| crystal | space group | system | theory | remark | result |
|---|---|---|---|---|---|
| magnesium monoxide | Fm-3m | Na-vacancy pair (Na(Mg)–V(O)) | DFT (r2SCAN) | - | lowest energy found relative to the nearest-neighbour configuration for defects 3.64 Å apart in charge state +1 0.60 eV; lowest energy found relative to the nearest-neighbour configuration for defects 4.7 Å apart in charge state +1 0.47 eV |
| (10-11)-oriented GaNTi6 surface | R-3 | top layer half a layer of Ga, then Ti | DFT (r2SCAN) | - | scalar surface stress ½ Tr f (positive if tensile) 1.7 N/m |
| (100)-oriented AsPd3 surface | I-4 | top layer Pd, then As | DFT (r2SCAN) | - | Δz of surface Pd (positive away from the slab center) -0.26 Å |
| monoclinic hafnium dioxide | - | O-site vacancy | hybrid DFT (HSE06) | - | (1-/2-) charge transition level above the VBM 5.64 eV; (1-/2-) charge transition level below the CBM 0.05 eV |
| W0.5Fe0.5 | Im-3m | random alloy | DFT (r2SCAN) | - | E_form 0.19 eV atom⁻¹ |
| (110)-oriented Al16Ir7Ti6 surface | Fm-3m | top layer Ti2Al2, then 2 Al | DFT (r2SCAN) | - | vacuum work function 4.60 eV |
| SrCa3F8 | Pm-3m | (221) surface, ending in half a plane of F over 2 Ca, from the bulk band edges | hybrid DFT (HSE06) | - | VBM depth below vacuum 9.15 eV |
| (110)-oriented AgO6PtTe surface | C2/c | top layer PtO (out of PtTeO2), then half a layer of O, half a layer of O, TeO (out of PtTeO2) and O, from the bulk band edges | hybrid DFT (HSE06) | - | electron affinity 5.33 eV |
| AsAuO4 | C2/c | F incorporated on the O sublattice, 8f lattice site located at 0.02, 0.23, 0.07 | r2SCAN with HSE06 band edges | - | zero-phonon transition energy for hole capture by the q = 0 defect 1.92 eV; lattice relaxation energy for hole capture by the 0 charge state 0.93 eV; ⟨ħω⟩ (h⁺ capture, initial q = 0) 52 meV; HR factor S, lower limit (h⁺ capture, charge state 0) 17.9; classical activation barrier to radiationless hole capture at a centre of charge 0 0.26 eV; free-to-bound emission peak (radiative hole capture, initial q = 0) 0.99 eV |
| Bi2CaHfO6 | R3 | H in an interstitial position, in the growth limit that most favours this defect | r2SCAN with HSE06 band edges | - | defect formation energy at mid-gap 0.70 eV |
| Mg3N4SrTi | I4_1/a | Al incorporated on the Ti sublattice | hybrid DFT (HSE06) | further charges may be stable | acceptor ionization energy (0/1-) 0.47 eV; (0/1-) charge transition level below the CBM 3.13 eV |
| Ga4O15Sr6Y2 | C2 | Y on the Sr site, 2b position, fractional coordinates 0, 0.94, 0.5, optimal growth conditions for forming the defect | r2SCAN with HSE06 band edges | further charges may be stable | defect formation energy at mid-gap -0.37 eV |
| AuAlSe2 | P42/m | (100) surface, ending in half a plane of Au over Se, from the bulk band edges | r2SCAN+rVV10 | - | VBM depth below vacuum 5.99 eV |
| SbOF3 | P-1 | Si on Sb's site, site 2i at 0.03 0.03 0.21 | hybrid DFT (HSE06) | - | acceptor ionization energy (0/1-) 1.51 eV; (0/1-) charge transition level below the CBM 3.38 eV |
| W3Te2Se4 | P-6m2 | Te on W's site, site 1a at 0 0 0 | r2SCAN+rVV10 with HSE06 band edges | further charges may be stable | number of unpaired spins in charge state -1 1 |
| Cu3GaIn2Se6 | C2 | H in an interstitial position | r2SCAN with HSE06 band edges | further charges may be stable | (1+/1-) charge transition level above the VBM 0.91 eV; (1+/1-) charge transition level below the CBM 0.04 eV |